Ba2Zn5O7 in Cmc21 / r2SCAN / electronic contribution to the dielectric constant: 4.22 / min ω_opt(Γ): 25 cm-1 / highest phonon frequency at Γ with the non-analytical term correction: 697 cm-1 / mean wavenumber of the polar vibrational modes: 167 cm-1
Al2 Mg1 O10 Ti3 in No. 38 / r2SCAN / electronic contribution to the dielectric constant: 4.27 / min ω_opt(Γ): 142 cm-1 / highest phonon frequency at Γ with the non-analytical term correction: 933 cm-1 / lowest IR-active phonon frequency: 144 cm-1 / birefringence in the static limit: 2.31
Na1 Rb2 S2 Sb1 Se2 in No. 42 / r2SCAN / electronic contribution to the dielectric constant: 4.16
HP-Bi2O3 in P31c / r²SCANh / electronic contribution to the dielectric constant: 5.97 / min ω_opt(Γ): -25 cm-1 / highest phonon frequency at Γ with the non-analytical term correction: 630 cm-1
O12 Te1 W3 in No. 148 / r²SCAN+U / electronic contribution to the dielectric constant: 6.03 / lowest optic-mode frequency ω_opt,min: -114 cm-1 / highest phonon frequency at Γ with the non-analytical term correction: 1044 cm-1 / maximum principal refractive index n_max: 2.46 / largest principal value of Z*(W): 11.21 e
La1 N2 O4 Sr1 Ta1 Ti1 in No. 4 / HSE06 / electronic contribution to the dielectric constant: 6.06 / min ω_opt(Γ): 76 cm-1 / highest phonon frequency at Γ with the non-analytical term correction: 939 cm-1
F1 O2 V1 in No. 63 / r²SCAN+U / electronic contribution to the dielectric constant: 3.83 / lowest optic-mode frequency ω_opt,min: 26 cm-1 / highest phonon frequency at Γ with the non-analytical term correction: 1142 cm-1 / maximum principal refractive index n_max: 2.40 / largest principal value of Z*(V): 8.11 e
ordered Cd₀.₅Zn₀.₅P₂ in No. 76 / HSEsol / electronic contribution to the dielectric constant: 8.44 / min ω_opt(Γ): 48 cm-1 / highest phonon frequency at Γ with the non-analytical term correction: 495 cm-1
LuZnF5 in C2/c / PBE0 / electronic contribution to the dielectric constant: 2.14 / min ω_opt(Γ): 61 cm-1 / highest phonon frequency at Γ with the non-analytical term correction: 601 cm-1
stibioclaudetite (SbAsO₃) in No. 14 / r2SCAN / electronic contribution to the dielectric constant: 4.22
orthorhombic perovskite CdTiO₃ in No. 62 / r²SCANh / electronic contribution to the dielectric constant: 5.85 / min ω_opt(Γ): -81 cm-1 / highest phonon frequency at Γ with the non-analytical term correction: 801 cm-1
SrGe3Se4 in R3m / B3LYP / electronic contribution to the dielectric constant: 6.48 / min ω_opt(Γ): 46 cm-1 / highest phonon frequency at Γ with the non-analytical term correction: 210 cm-1